r²SCAN+rVV10 with HSE06 band edges predicts that I4/mcm Ta<sub>5</sub>Si<sub>3</sub>(101) deposited on Pnma Sr<sub>2</sub>Sn(100) (remark: this method failed a lab check: a barrier's change between two metals on one substrate) has a Schottky barrier height for electrons of -0.0121 eV and a Schottky barrier height for holes of 0.540 eV.
r²SCAN with hybrid band edges gives Al<sub>0.6</sub>P<sub>0.4</sub>O<sub>1.9</sub>/GaN (remark: a learned potential made the glass; this method failed a lab check: barrier for electrons) a conduction band discontinuity ΔE<sub>c</sub> (positive if higher in Al<sub>0.6</sub>P<sub>0.4</sub>O<sub>1.9</sub>) of 3.83 eV.
r²SCAN+rVV10 with HSE06 band edges predicts that Fm-3m Al(100) on Pnma CaSc2O4(100) (remark: this method failed a lab check: a barrier's change between two metals on one substrate) has a Schottky barrier height for electrons of 1.78 eV and a Schottky barrier height for holes of 3.42 eV.
r²SCAN with hybrid band edges predicts that Ge<sub>0.5</sub>Nb<sub>0.5</sub>O<sub>1.93</sub>N<sub>0.21</sub>/4H-SiC (remark: a learned potential made the glass; this method failed a lab check: barrier for electrons) has a conduction band discontinuity ΔE<sub>c</sub> (positive if higher in Ge<sub>0.5</sub>Nb<sub>0.5</sub>O<sub>1.93</sub>N<sub>0.21</sub>) of 0.173 eV.